a dielectric-dependent hybrid+SOC gives Na0.5Ag0.5TaO3/Ca0.5Pb0.5SnO3 on NdScO3(001) (remark: this method failed a lab check: barrier for electrons) a band offset CBM(Ca₀.₅Pb₀.₅SnO₃) − CBM(Na₀.₅Ag₀.₅TaO₃) of 0.120 eV.
a dielectric-dependent hybrid+SOC predicts that the CaZrO₃/LaSc₀.₅Lu₀.₅O₃ interface (substrate: CaZrO₃(001)) (remark: this method failed a lab check: barrier for electrons) has a band offset CBM(LaSc₀.₅Lu₀.₅O₃) − CBM(CaZrO₃) of 1.102 eV.
HSE06+SOC predicts that the AlAs/AlGaAs (50% Al) interface (substrate: AlAs(001)) has a band offset CBM(Al₀.₅Ga₀.₅As) − CBM(AlAs) of 0.254 eV, a band offset VBM(AlAs) − VBM(Al₀.₅Ga₀.₅As) of -0.302 eV, a theoretical Eg(AlAs) of 1.992 eV and a theoretical Eg(Al₀.₅Ga₀.₅As) of 1.945 eV.
HSE06+SOC gives Si0.9375Sn0.0625/Si0.8125Ge0.1875 on Si(001) a band offset CBM(Si₀.₈₁₂₅Ge₀.₁₈₇₅) − CBM(Si₀.₉₃₇₅Sn₀.₀₆₂₅) of 0.076 eV, a band offset VBM(Si₀.₉₃₇₅Sn₀.₀₆₂₅) − VBM(Si₀.₈₁₂₅Ge₀.₁₈₇₅) of 0.059 eV, a theoretical Eg(Si₀.₉₃₇₅Sn₀.₀₆₂₅) of 0.846 eV and a theoretical Eg(Si₀.₈₁₂₅Ge₀.₁₈₇₅) of 0.980 eV.